Calculated properties

Within transition-state theory on r2SCAN+rVV10, the reaction GeCl2(g) + Cl* → GeCl3* (insertion in a surface bond) at a surface Ge atom on Ge(110):Cl (1.36 nm² slab cell) (remark: not checked against measurements; includes the strain of a crowded layer) is found to have a log10 of the rate of crossing the barrier in s⁻¹ (from the gas at 1 Torr, per free site, 300 °C) of -5.8, a log10 of the rate of crossing the barrier in s⁻¹ (from the gas at 1 Torr, per free site, 400 °C) of -4.8, a log10 of the rate of crossing the barrier in s⁻¹ (from the gas at 1 Torr, per free site, 500 °C) of -4.1, a log10 of the rate constant of crossing the barrier in s⁻¹ (from the adsorbed state, 300 °C) of 1.6, a log10 of the rate constant of crossing the barrier in s⁻¹ (from the adsorbed state, 400 °C) of 3.1 and a log10 of the rate constant of crossing the barrier in s⁻¹ (from the adsorbed state, 500 °C) of 4.1.